DFT results

Crystal, Space group, Method, Bulk modulus [GPa]
Mg2ZrSn, P4/mmm, r2SCAN, 74
CuGa5Se8, P-42m, r2SCAN, 46
BiZn2VO6, P-1, r2SCAN+rVV10, 91
hexagonal Li3Sb, P63/mmc, r2SCAN, 30